formula; case; theory; remark; result
Ni(111) (clean surface); ordered monolayer of the carboxylic acid C9H18O2 (R-COOH → RCOO* + ½ H2, R = octyl), 3.85 molecules/nm², 1 per cell; r2SCAN+rVV10 on rev-vdW-DF2 geometries; "this kind of calculation missed its lab check; such changes were mostly too negative"; work function shift ΔΦ on coating -1.31 eV
bare (110) surface of NiAl; ordered monolayer of the carboxylic acid C5H10O2 (R-COOH → RCOO* + ½ H2, R = butyl), 3.46 molecules/nm², 2 per cell; optB88-vdW on rev-vdW-DF2 geometries; "this kind of calculation missed its lab check; such changes were mostly too negative; noisy by about 0.05 eV"; work function shift ΔΦ on coating -1.53 eV
Rh(111) (clean surface); ordered monolayer of the carboxylic acid C12H22O2 (R-COOH → RCOO* + ½ H2, R = undec-10-enyl), 4.02 molecules/nm², 1 per cell; r2SCAN+rVV10 on rev-vdW-DF2 geometries; "this kind of calculation missed its lab check; such changes were mostly too negative"; work function shift ΔΦ on coating -1.09 eV
Ru(10-10) (clean surface); ordered monolayer of the thiol C12H26S (R-SH → RS* + ½ H2, R = dodecyl), 4.36 molecules/nm², 1 per cell; BEEF-vdW on rev-vdW-DF2 geometries; "this kind of calculation missed its lab check; such changes were mostly too negative"; work function shift ΔΦ on coating -0.92 eV
bare tetragonal SrTiO3(001), SrO-ended; ordered monolayer of the thiol C10H5F17S (R-SH → RS* + H*, R = 1H,1H,2H,2H-perfluorodecyl, H* on a surface anion), 3.3 molecules/nm², 1 per cell; optB88-vdW on rev-vdW-DF2 geometries; "this kind of calculation missed its lab check; such changes were mostly too negative"; surface-dipole contribution to the work function change on coating (vacuum-level step, no band bending) 4.25 eV
bare rutile TiO2(110); ordered monolayer of the thiol C6H6S (R-SH → RS* + H*, R = phenyl, H* on a surface anion), 2.61 molecules/nm², 1 per cell; BEEF-vdW on rev-vdW-DF2 geometries; "this kind of calculation missed its lab check; sensitive to the slab's thickness; such changes were mostly too negative"; surface-dipole contribution to the work function change on coating (vacuum-level step, no band bending) -0.48 eV